Calculated properties

Calculations on an antimony substitutional on tin (Sb_Sn) (site 3 of 5) in SiSn (C2, no. 5) (on 1 of 15 sublattice sites) with AM05 (remark: doubtful: it includes the strain energy of another functional's geometry) yield a substitutional energy of 0.44 eV. Calculations on an indium substitutional on silicon (In_Si) in akimotoite (magnesium metasilicate) (R-3, no. 148) (on 1 of 8 sublattice sites) with WC (remark: doubtful: it includes the strain energy of another functional's geometry) yield a substitutional energy of 6.75 eV. With r2SCAN+rVV10, we obtain for a manganese substitutional on mercury (Mn_Hg) in β-mercury sulfide (F-43m, no. 216) (on 1 of 16 sublattice sites) a substitutional energy of -1.78 eV. With HSE06, we obtain for a silicon substitutional on aluminum (Si_Al) (site 2 of 4) in InAl₄PAs₄ (Imm2, no. 44) (on 1 of 20 sublattice sites) (remark: doubtful: it includes the strain energy of another functional's geometry) a substitutional energy of 2.37 eV. Calculations on a bismuth substitutional on arsenic (Bi_As) in BaNbNiAs₂ (I-4m2, no. 119) (on 1 of 10 sublattice sites) with r²SCAN yield a substitutional energy of 1.72 eV. Calculations on a silver substitutional on iron (Ag_Fe) (next to 8 Fe) in D03 triiron aluminide (on 1 of 24 sublattice sites) with PBEsol yield a substitutional energy of 1.67 eV. Calculations on Cu substituting for Sn in Mg3SnSe4 (I-42m) (1 in 5) with r²SCAN yield a substitutional energy of -0.17 eV. Calculations on an antimony substitutional on mercury (Sb_Hg) in AgHg₂AlS₄ (I-42m, no. 121) (on 1 of 8 sublattice sites) with LDA (remark: doubtful: it includes the strain energy of another functional's geometry) yield a substitutional energy of 1.64 eV. With MACE-MPA-0 (machine-learned potential), we obtain for a bismuth substitutional on tellurium (Bi_Te) (site 1 of 3) in HgZn₃Te₄ (Pmn2₁, no. 31) (on 1 of 16 sublattice sites) a substitutional energy of 1.42 eV. With PBEsol, we obtain for a bismuth substitutional on tungsten (Bi_W) (site 1 of 3) in Ta₃W₃Mo (Cm, no. 8) (on 1 of 12 sublattice sites) a substitutional energy of 3.08 eV. Calculations on a germanium substitutional on aluminum (Ge_Al) in Ag₂AlTeSe₄ (P1, no. 1) (on 1 of 4 sublattice sites) with r2SCAN+SOC (remark: doubtful: it includes the strain energy of another functional's geometry) yield a substitutional energy of 1.24 eV. Calculations on a tantalum substitutional on niobium (Ta_Nb) in NbSn₅ (Pmma, no. 51) (on 1 of 4 sublattice sites) with r2SCAN+SOC (remark: doubtful: it includes the strain energy of another functional's geometry) yield a substitutional energy of 0.53 eV. With optPBE-vdW, we obtain for a cadmium substitutional on indium (Cd_In) in SrInB₂O₆ (R-3, no. 148) (on 1 of 4 sublattice sites) (remark: doubtful: it includes the strain energy of another functional's geometry) a substitutional energy of 2.79 eV. With PET-OMAD-S (machine-learned potential), we obtain for a lithium substitutional on titanium (Li_Ti) in titanium monosulfide (P6₃/mmc, no. 194) (on 1 of 18 sublattice sites) a substitutional energy of 0.67 eV. With r2SCAN+rVV10, we obtain for Fe substituting for V in α-V2O5 (Pmmn) (1 in 8) a substitutional energy of 5.52 eV. Calculations on C substituting for B in Mg2CrRh5B2 (P4/mbm) (1 in 8) with r2SCAN+rVV10 (remark: not the ground state; doubtful: it includes the strain energy of another functional's geometry) yield a substitutional energy of 1.83 eV. Calculations on a sulfur substitutional on nitrogen (S_N) in cubic antiperovskite Sr₃NBi (on 1 of 7 sublattice sites) with r2SCAN+rVV10 yield a substitutional energy of -1.81 eV. Calculations on Ta substituting for Zr (12-fold site) in Zr6SiSb2 (P31m) (1 in 18) with HSE06 yield a substitutional energy of 0.95 eV. Calculations on Al substituting for Sn in VSnS2Se2 (P-3m1) (1 in 4) with rev-vdW-DF2 yield a substitutional energy of -1.54 eV. Calculations on a silicon substitutional on gallium (Si_Ga) (site 1 of 2) in Ga₄Al₂P₃As₃ (P-4m2, no. 115) (on 1 of 16 sublattice sites) with r2SCAN+D3(BJ) (remark: doubtful: it includes the strain energy of another functional's geometry) yield a substitutional energy of 1.63 eV. Calculations on a silicon substitutional on aluminum (Si_Al) (next to 11 Al and 1 Ni) in NiAl₈ (I4/mmm, no. 139) (on 1 of 24 sublattice sites) with revTPSS (remark: doubtful: it includes the strain energy of another functional's geometry) yield a substitutional energy of 0.12 eV. Calculations on a titanium substitutional on iridium (Ti_Ir) (site 1 of 2) in TaIr (Pmma, no. 51) (on 1 of 12 sublattice sites) with r²SCAN yield a substitutional energy of 1.40 eV. With LDA, we obtain for Sb substituting for Se in cubic Na3PSe4 (I-43m) (1 in 16) (remark: doubtful: it includes the strain energy of another functional's geometry) a substitutional energy of 2.14 eV. With HSE06, we obtain for a chlorine substitutional on bromine (Cl_Br) (next to 6 K) in CsK₂Br₃ (P-3m1, no. 164) (on 1 of 12 sublattice sites) a substitutional energy of -0.24 eV.